First-principles data

When K2NiF4-type distrontium stannate (I4/mmm) is calculated with PBEsol, the formation energy is -2.50 eV per atom.
We ran MS0 on Ba₂IrScO₆ (Fm3̄m) and found that its volume is 13.6 Å³ per atom.
When Ta₂Nb₉ (C2/m) (uniaxial [001] strain of +1.5%) is calculated with PBEsol, the calculated band gap is 0.00 eV.
When Au₂AgCu₂Ga₂ (C2/m) is calculated with PET-OMAD-S (machine-learned potential), the formation energy is -0.10 eV per atom.
We ran r2SCAN+rVV10 on BiIn₂FeO₆ (R3) (remark: not the ground state) and found that its mean electron effective mass is 2.58 electron masses.
When C8O4Te2 (Pnnm) (+2% biaxial strain in the (001) plane) is calculated with HSE06+D3, the calculated smallest direct gap is 1.707 eV.
We ran PBEsol on Hg2Be4SeTe5 (P3m1) (remark: doubtful: the gap is so narrow that the bands may be crossed or inverted) and found that its calculated smallest direct gap is 0.040 eV.
When PdPt₃In₄ (Im3̄m) is calculated with SCAN+rVV10, the density of states within about 0.2 eV of the Fermi level is 0.316 states/eV per atom.
We ran HSE06 on SnSi3CGe3 (P3m1) and found that its density of states within about 0.2 eV of the Fermi level is 0.016 states/eV per atom.
When MgIn2Se4 (P-42m) is calculated with mBJ, the calculated band gap is 2.16 eV.
We ran HSE06 on Ti₄AsSb₂Bi (P2/m) and found that its density of states within about 0.2 eV of the Fermi level is 0.414 states/eV per atom.
We ran LDA on Ga₂AlPAs₂ (Imm2) ((010) in-plane biaxial strain of -3%) and found that its volume is 20.7 Å³ per atom.
When ZrPd₈ (I4/mmm) (P = 2 GPa) is calculated with r2SCAN, the lattice constant a is 8.355 Å, the lattice constant c is 3.947 Å, the density is 11.36 g/cm³, the mean distance to the nearest neighbour is 2.781 Å, the shortest distance from Pd to its first shell of neighbours is 2.778 Å and the longest distance from Pd to its first shell of neighbours is 2.798 Å.
We ran PBEsol on NiCu (P3m1) and found that its net magnetic moment is 0.20 μB per atom.
We ran HSE06 on Ca2BiTaO6 (Fm-3m) and found that its calculated band gap is 2.88 eV.
When BaCaPH (P6₃mc) is calculated with r2SCAN, the volume is 26.9 Å³ per atom.